* CaAl2S2Se2 in Cccm, neutral Al interstitial, 56-atom cell: r2SCAN total spin moment ms of the cell 1 μ_B
* Al₂TeSe in #156, Zn_Al (site 2 of 4), substituted fraction x = 1/16: LDA (remark: doubtful: the moment doesn't fit the electron count, so bands are partly filled on this k-mesh) total spin moment ms of the cell 0.533 μ_B, largest on-site spin moment 0.042 μ_B
* MgLa₂O₄ in #64, Cu_Mg, substituted fraction x = 1/4: PBEsol+SOC total spin moment ms of the cell 0.996 μ_B, largest on-site spin moment 0.574 μ_B, max. abs. orbital moment on a single atom 0.027 μ_B
* LaTiP₂O₈ in #5, N_O (site 4 of 4), substituted fraction x = 1/32: r²SCAN+rVV10 total spin moment ms of the cell 3 μ_B, largest on-site spin moment 0.741 μ_B